{"formula": "body-centered cubic molybdenum", "case": "substitutional Ag, on 1 of 32 sublattice sites", "xc": "r2SCAN meta-GGA", "density of states within about 0.4 eV of the Fermi energy [states/eV per atom]": 0.617}
{"formula": "hexagonal Co6CaAs4", "sg": "#187", "case": "Rh substitutional on Co (11-fold site), on 1 of 18 sublattice sites", "xc": "rev-vdW-DF2", "density of states within about 0.4 eV of the Fermi energy [states/eV per atom]": 0.704}
{"formula": "monoclinic Al3CoTi4", "sg": "#8", "case": "Pt substitutional on Co, on 1 of 5 sublattice sites", "xc": "HSE06 hybrid DFT", "density of states within about 0.4 eV of the Fermi energy [states/eV per atom]": 0.541}
{"formula": "BaSr3Cu2", "sg": "C2/m", "case": "Zn substituting for Cu (site 2 of 2), 1 in 12", "xc": "DFT-LDA", "density of states within about 0.4 eV of the Fermi energy [states/eV per atom]": 0.724}
{"formula": "Fe2AlSi", "sg": "Pm-3m", "case": "neutral Si vacancy (site 1 of 2), 32-atom cell", "xc": "r2SCAN+rVV10", "density of states within about 0.4 eV of the Fermi energy [states/eV per atom]": 0.423, "DOS spin polarization near EF [%]": -38.73, "total spin magnetic moment of the cell [μ_B]": 8.74, "highest spin magnetic moment among all atomic sites [μ_B]": 1.433}
{"formula": "tetragonal InPd5Se", "sg": "#123", "case": "Te substitutional on Se, on 1 of 4 sublattice sites", "xc": "HSEsol", "density of states within about 0.4 eV of the Fermi energy [states/eV per atom]": 0.316}
{"formula": "trigonal Rh2LaP2", "sg": "#154", "case": "neutral Rh antisite on the P site, 30 atoms per supercell", "xc": "HSE06 hybrid DFT", "density of states within about 0.4 eV of the Fermi energy [states/eV per atom]": 0.339}
{"formula": "trigonal Zr4HfSe7Te3", "sg": "#156", "xc": "r2SCAN+D3(BJ)", "remark": "doubtful: the average over energy may be far from the value at the Fermi level itself, and can even change the other way", "density of states within about 0.4 eV of the Fermi energy [states/eV per atom]": 0.197}
{"formula": "monoclinic AlCu3Pt4", "sg": "#12", "xc": "HSE06 hybrid DFT", "density of states within about 0.4 eV of the Fermi energy [states/eV per atom]": 0.265}
{"formula": "Ti8AlS9", "sg": "Cc", "case": "middle pair", "xc": "r2SCAN meta-GGA", "density of states within about 0.4 eV of the Fermi energy [states/eV per atom]": 0.371}
{"formula": "cubic IrTa3", "sg": "#223", "case": "Pt substitutional on Ir, on 1 of 8 sublattice sites", "xc": "DFT-LDA", "density of states within about 0.4 eV of the Fermi energy [states/eV per atom]": 0.628}
{"formula": "rhombohedral Hf8CN4", "sg": "#166", "case": "Zr substitutional on Hf (3-fold site), on 1 of 32 sublattice sites", "xc": "DFT (PBEsol)", "density of states within about 0.4 eV of the Fermi energy [states/eV per atom]": 0.425}
{"formula": "hexagonal tantalum diboride", "case": "Nb substitutional on Ta, on 1 of 8 sublattice sites", "xc": "TPSS", "density of states within about 0.4 eV of the Fermi energy [states/eV per atom]": 0.316}
{"formula": "SnZnCrSe4", "sg": "Imma", "case": "Pb substituting for Sn, 1 in 4", "xc": "r2SCAN meta-GGA", "density of states within about 0.4 eV of the Fermi energy [states/eV per atom]": 0.280, "DOS spin polarization near EF [%]": 42.33, "total spin magnetic moment of the cell [μ_B]": 12.05, "highest spin magnetic moment among all atomic sites [μ_B]": 3.165}
{"formula": "rhombohedral GaInAg2Y4", "sg": "#166", "case": "neutral missing Y atom (14-fold site), 32 atoms per supercell", "xc": "HSE06 hybrid DFT", "density of states within about 0.4 eV of the Fermi energy [states/eV per atom]": 0.443}
{"formula": "rhombohedral NiCo2FeSe6", "sg": "#146", "case": "Zn substitutional on Co (site 1 of 2), on 1 of 6 sublattice sites", "xc": "r2SCAN meta-GGA", "density of states within about 0.4 eV of the Fermi energy [states/eV per atom]": 0.483, "DOS spin polarization near EF [%]": 4.01, "total spin magnetic moment of the cell [μ_B]": 6.85, "highest spin magnetic moment among all atomic sites [μ_B]": 1.968}
{"formula": "tetragonal Ga4Au3IrLa2", "sg": "#115", "case": "neutral missing Au atom (5-fold site), 30 atoms per supercell", "xc": "HSE06 hybrid DFT", "density of states within about 0.4 eV of the Fermi energy [states/eV per atom]": 0.487}
{"formula": "tetragonal Ag3PdSr2Sb4", "sg": "#115", "case": "Ni substitutional on Ag (5-fold site), x_Ni = 16.7%", "xc": "DFT (PBEsol)", "density of states within about 0.4 eV of the Fermi energy [states/eV per atom]": 0.368}
{"formula": "tetragonal PtSrAs", "sg": "#109", "case": "Ca substitutional on Sr, on 1 of 10 sublattice sites", "xc": "HSE06 hybrid DFT", "density of states within about 0.4 eV of the Fermi energy [states/eV per atom]": 0.323}
{"formula": "monoclinic Ba4Se2IBr", "sg": "#10", "xc": "HSE06 hybrid DFT", "density of states within about 0.4 eV of the Fermi energy [states/eV per atom]": 0.421}
{"formula": "hexagonal Ir6HfSi4", "sg": "#187", "case": "neutral missing Si atom (6-fold site), 33 atoms per supercell", "xc": "HSE06 hybrid DFT", "density of states within about 0.4 eV of the Fermi energy [states/eV per atom]": 0.260}
{"formula": "orthorhombic NiPt3La2Si4", "sg": "#21", "case": "As substitutional on Si (site 2 of 3), on 1 of 12 sublattice sites", "xc": "DFT (PBEsol)", "density of states within about 0.4 eV of the Fermi energy [states/eV per atom]": 0.543}
{"formula": "V6IrAu", "sg": "Pm-3", "case": "neutral Au vacancy, 32-atom cell", "xc": "r2SCAN+rVV10+SOC", "density of states within about 0.4 eV of the Fermi energy [states/eV per atom]": 1.051}
{"formula": "monoclinic Al4In4S7I", "sg": "#8", "case": "distant pair", "xc": "DFT (PBEsol)", "density of states within about 0.4 eV of the Fermi energy [states/eV per atom]": 0.059}
{"formula": "Ca3Ag4Al7", "sg": "P-1", "case": "neutral Ag vacancy (9-fold site), 28-atom cell", "xc": "r2SCAN meta-GGA", "density of states within about 0.4 eV of the Fermi energy [states/eV per atom]": 0.348}
{"formula": "monoclinic Ir2Ru2La2AsP3", "sg": "#5", "xc": "OFR2", "density of states within about 0.4 eV of the Fermi energy [states/eV per atom]": 0.486}
{"formula": "Co2Al5", "sg": "P63/mmc", "case": "Pd substituting for Al (next to 6 Al and 6 Co), 1 in 20", "xc": "r2SCAN meta-GGA", "density of states within about 0.4 eV of the Fermi energy [states/eV per atom]": 0.360}
{"formula": "tetragonal Sn5Mg2", "sg": "#127", "xc": "r2SCAN meta-GGA", "remark": "doubtful", "density of states within about 0.4 eV of the Fermi energy [states/eV per atom]": 0.423}
{"formula": "trigonal Hf2ScBa3O9", "sg": "#164", "case": "neutral missing Ba atom (site 1 of 2), 30 atoms per supercell", "xc": "r2SCAN+D3(BJ)-ATM+SOC", "density of states within about 0.4 eV of the Fermi energy [states/eV per atom]": 0.792}
{"formula": "triclinic PdLa4SeSO", "sg": "#2", "xc": "mBEEF", "density of states within about 0.4 eV of the Fermi energy [states/eV per atom]": 0.597}
{"formula": "orthorhombic GaNi2La2", "sg": "#65", "case": "neutral missing La atom, 30 atoms per supercell", "xc": "DFT (PBEsol)", "density of states within about 0.4 eV of the Fermi energy [states/eV per atom]": 0.769}
{"formula": "hexagonal ZnPtBa", "sg": "#194", "xc": "HSE06 hybrid DFT", "density of states within about 0.4 eV of the Fermi energy [states/eV per atom]": 0.353}